According to GGA-PBEsol, MnNaCs$_{2}$H$_{6}$ (11-20) (P-3m1) (12.4 Å film) has a surface energy of 0.2 J/m2. According to r²SCAN+SOC, InPd$_{2}$La$_{2}$ (100) (P4/mbm) (11.7 Å film) (remark: doubtful: it includes the strain energy of another functional's geometry) has a surface energy of 1.2 J/m2.